With r²SCAN+SOC, we obtain for rhombohedral GaCr₂C [R-3m] a magnetocrystalline anisotropy coefficient of -0.24 MJ/m³ and a magneto-crystalline anisotropy energy E_MCA of -0.036 meV per magnetic atom.
Calculations on Ni(110) [Fm-3m]/GeTe(11-20) [R3m] with r²SCAN+rVV10 with HSE06 band edges (remark: this method failed a lab check: a barrier's change between two metals on one substrate) yield a Schottky barrier Φ_p of 0.25 eV.
Calculations on monoclinic CuPt₃Ta [C2/c] with r2SCAN yield a (V_xx − V_yy)/V_zz at the Ta site of 0.69.
Calculations on MgCoMn3O8 [Cm] with r²SCAN+U yield an E above hull of 70 meV atom⁻¹ and a mass density of 4.44 g/cc.
Calculations on Ru on Ti's site in rutile TiO2 [P42/mnm] (in the growth that favours it most) with r²SCAN with HSE06 band edges yield a charge-state +1 formation energy (E_F at the VB maximum) of -1.34 eV, a charge-state 0 formation energy (E_F at the VB maximum) of 0.37 eV, a charge-state -1 formation energy (E_F at the VB maximum) of 2.55 eV and a charge-state -2 formation energy (E_F at the VB maximum) of 5.04 eV.
Calculations on hexagonal Bi₂CrZr₃Hf₃ [P-62m] with r²SCAN+SOC yield a magnetocrystalline anisotropy coefficient of 0.091 MJ/m³ and a magneto-crystalline anisotropy energy E_MCA of 0.11 meV per magnetic atom.
Calculations on triclinic SnAu₂BaSeS₃ [P1] with r²SCAN+rVV10 yield a u_rms(S) along a at 298 K of 0.128 Å, a root-mean-square displacement of sulfur atoms along b at 298 K of 0.138 Å and a square root of the c-axis mean-square displacement (MSD) of S at 298 K of 0.142 Å.
With r2SCAN, we obtain for orthorhombic CrLa₂N₃ [Immm] a critical temperature for antiferromagnetic order of 529 K.
Calculations on orthorhombic AuAg [Pmmn] with r2SCAN yield a principal EFG component V_zz at the Au site of 4.86 ×10²¹ V/m², a (V_xx − V_yy)/V_zz at the Au site of 0.65, an Au quadrupolar coupling constant C_Q (absolute value) of 64.2 MHz and a highest-frequency Au NQR line of 34.3 MHz.
Calculations on amorphous Sb–Se (30 at.% Sb and 70 at.% Se) with r²SCAN+rVV10 yield an optical dielectric constant of 9.26 and a static relative permittivity of 20.5.
With r²SCAN+rVV10, we obtain for trigonal Au₃KSeS [P3m1] an Au quadrupolar coupling constant C_Q (absolute value) of 505 MHz and a highest-frequency Au NQR line of 253 MHz.
Calculations on Ta on Zr's site in Zr3N4 [Pnma] (site 4c at 0.07 0.25 0.12, in equilibrium with the phases into which the crystal would decompose) with r²SCAN with HSE06 band edges (remark: further charges may be stable) yield a charge-state 0 formation energy (E_F at the VB maximum) of 0.36 eV.
With r²SCAN+rVV10 with HSE06 band edges, we obtain for BiTeBr on Sb2Te3 (remark: unreliable, as it has next to no gap; this method failed a lab check: barrier for holes) a valence band step from BiTeBr to Sb₂Te₃ of 1.637 eV.
Calculations on an O-for-N substitution in orthorhombic SnMg₂GeN₄ [Pmn2₁] (2a site (0, 0.67, 0.64), in equilibrium with the host's decomposition products) with r²SCAN with HSE06 band edges yield a charge-state +1 formation energy (E_F at the VB maximum) of -0.46 eV.
With r²SCAN with HSE06 band edges, we obtain for a vacant W site in orthorhombic Zr₂WO₁₂P₂ a number of unpaired electrons (q = +2) of 2.
Calculations on trigonal Mn₂CaI₆ [P-31m] with r²SCAN+SOC yield a Mn orbital moment for magnetization along the c axis of 0.026 μ_B, an I orbital moment for magnetization along the c axis of 0.003 μ_B, an orbital moment μ_L of Mn with magnetisation parallel to [1 −1 0] of 0.026 μ_B and an orbital moment μ_L of I with magnetisation parallel to [1 −1 0] of 0.004 μ_B.
With r²SCAN+rVV10, we obtain for tetragonal AuAg₂GeTe₄ [I-42m] a principal EFG component V_zz at the Au site of 4.79 ×10²¹ V/m², a (V_xx − V_yy)/V_zz at the Au site of 0.00, an Au quadrupolar coupling constant C_Q (absolute value) of 63.4 MHz and a highest-frequency Au NQR line of 31.7 MHz.
With r2SCAN, we obtain for orthorhombic SiNF [Pmn2₁] (remark: signs depend on the cell's orientation) a second harmonic generation (SHG) coefficient d31 of -0.89 pm/V, a second harmonic generation (SHG) coefficient d33 of 0.62 pm/V and a second harmonic generation (SHG) coefficient d32 of 0.21 pm/V.
With r2SCAN, we obtain for tetragonal RhMoV₁₄ [P4/mmm] an elastic constant C44 of 37.1 GPa and an elastic constant C66 of 33.5 GPa.
Calculations on Ta vacancy in AgTaS3 [Cmcm] with HSE06 (remark: further charges may be stable) yield a (+/-) thermodynamic transition level above the valence band edge of 0.06 eV and a (+/-) thermodynamic transition level below the conduction band edge of 0.33 eV.
Calculations on alpha-SrCN₂ (temperature: 300 K) with r2SCAN yield a lattice contribution to the thermal conductivity parallel to a of 5.8 W m-1 K-1, a b-direction phonon thermal conductivity k_ph of 10 W m-1 K-1 and a LTC along the c-axis of 4.6 W m-1 K-1.
With r²SCAN+SOC, we obtain for tetragonal MnAg₂AsS₄ [I-4] a magnetocrystalline anisotropy coefficient of 0.0027 MJ/m³ and a magneto-crystalline anisotropy energy E_MCA of 0.0031 meV per magnetic atom.
With r²SCAN+SOC, we obtain for MnPt3Se8 [R-3m] a Mn orbital moment for magnetization along [0.50 1 0.16] of 0.025 μ_B.
Calculations on the 197Au nuclear gamma resonance (NGR) spectrum of trigonal KCdAu₃C₆N₆ [P312] with r2SCAN yield an Au quadrupole splitting of -9.16 mm/s, a principal EFG component V_zz at the Au site of -86.3 ×10²¹ V/m² and a (V_xx − V_yy)/V_zz at the Au site of 0.06.